{"compound": "RuGe2", "space_group": "C2/m", "method": "r²SCAN", "shear modulus [GPa]": 103, "Young's modulus [GPa]": 253, "Poisson ratio": 0.23, "density [g/cm³]": 8.76, "hydrostatic bulk modulus [GPa]": 157, "universal anisotropy index": 0.14}
{"compound": "Ag4AuIn", "space_group": "Cmmm", "method": "r²SCAN", "shear modulus [GPa]": 25.9, "Young's modulus [GPa]": 71.8, "Poisson ratio": 0.38, "density [g/cm³]": 11.4, "hydrostatic bulk modulus [GPa]": 102, "universal anisotropy index": 1.4}
{"compound": "Ni2RhPt3", "space_group": "P4/mmm", "method": "r²SCAN", "shear modulus [GPa]": 110, "Young's modulus [GPa]": 286, "Poisson ratio": 0.30, "density [g/cm³]": 16.3, "hydrostatic bulk modulus [GPa]": 242, "universal anisotropy index": 0.43}
{"compound": "Sr6CaSn(BO3)6", "space_group": "R-3", "method": "r²SCAN", "shear modulus [GPa]": 43.6, "Young's modulus [GPa]": 111, "Poisson ratio": 0.27, "density [g/cm³]": 4.28, "hydrostatic bulk modulus [GPa]": 77.4, "universal anisotropy index": 0.36}
{"compound": "Mg12AgIn3", "space_group": "P4/mmm", "method": "r²SCAN", "shear modulus [GPa]": 23.1, "Young's modulus [GPa]": 59.5, "Poisson ratio": 0.29, "density [g/cm³]": 3.57, "hydrostatic bulk modulus [GPa]": 46.2, "universal anisotropy index": 0.24}
{"compound": "Mg4RhPdSi2", "space_group": "P-6m2", "method": "r²SCAN", "shear modulus [GPa]": 64.1, "Young's modulus [GPa]": 157, "Poisson ratio": 0.23, "density [g/cm³]": 4.47, "hydrostatic bulk modulus [GPa]": 89.9, "universal anisotropy index": 0.27}
{"compound": "MgPt6Bi", "space_group": "P4/mmm", "method": "r²SCAN", "shear modulus [GPa]": 59.7, "Young's modulus [GPa]": 163, "Poisson ratio": 0.36, "density [g/cm³]": 17.8, "hydrostatic bulk modulus [GPa]": 196, "universal anisotropy index": 0.17}
{"compound": "SrMg4ZnIn2", "space_group": "R-3m", "method": "r²SCAN", "shear modulus [GPa]": 18.5, "Young's modulus [GPa]": 47.1, "Poisson ratio": 0.27, "density [g/cm³]": 4.07, "hydrostatic bulk modulus [GPa]": 32.0, "universal anisotropy index": 0.59}
{"compound": "CoAsS", "space_group": "Pmn2_1", "method": "r²SCAN", "shear modulus [GPa]": 110, "Young's modulus [GPa]": 262, "Poisson ratio": 0.19, "density [g/cm³]": 6.25, "hydrostatic bulk modulus [GPa]": 141, "universal anisotropy index": 0.29, "lab value": "CoAsS (Pca21): density = 6.33 g/cm³"}
{"compound": "ZnAlVO4", "space_group": "Imma", "method": "r²SCAN+U", "shear modulus [GPa]": 87.3, "Young's modulus [GPa]": 228, "Poisson ratio": 0.31, "density [g/cm³]": 4.89, "hydrostatic bulk modulus [GPa]": 197, "universal anisotropy index": 0.41}
{"compound": "HfNi5Ge", "space_group": "P4/mmm", "method": "r²SCAN", "shear modulus [GPa]": 69.5, "Young's modulus [GPa]": 185, "Poisson ratio": 0.33, "density [g/cm³]": 10.1, "hydrostatic bulk modulus [GPa]": 182, "universal anisotropy index": 0.26}
{"compound": "C12H6N2O2S2", "space_group": "P2_1/c", "method": "r²SCAN+rVV10", "shear modulus [GPa]": 7.9, "Young's modulus [GPa]": 20.6, "Poisson ratio": 0.30, "density [g/cm³]": 1.71, "hydrostatic bulk modulus [GPa]": 15.0, "universal anisotropy index": 7.1}
{"compound": "Pd7GaTe2", "space_group": "I4/mmm", "method": "r²SCAN", "shear modulus [GPa]": 29.4, "Young's modulus [GPa]": 82.1, "Poisson ratio": 0.40, "density [g/cm³]": 10, "hydrostatic bulk modulus [GPa]": 131, "universal anisotropy index": 3.8}
{"compound": "Ni2PdAs", "space_group": "Cmcm", "method": "r²SCAN", "shear modulus [GPa]": 45.9, "Young's modulus [GPa]": 127, "Poisson ratio": 0.38, "density [g/cm³]": 9.61, "hydrostatic bulk modulus [GPa]": 178, "universal anisotropy index": 0.76}
{"compound": "YHfIr2", "space_group": "P4/mmm", "method": "r²SCAN", "shear modulus [GPa]": 58.8, "Young's modulus [GPa]": 158, "Poisson ratio": 0.34, "density [g/cm³]": 14.5, "hydrostatic bulk modulus [GPa]": 168, "universal anisotropy index": 0.04}
{"compound": "KHgF3", "space_group": "Pm-3m", "method": "r²SCAN", "shear modulus [GPa]": 13.6, "Young's modulus [GPa]": 38.0, "Poisson ratio": 0.39, "density [g/cm³]": 5.34, "hydrostatic bulk modulus [GPa]": 60.2, "universal anisotropy index": 3.5}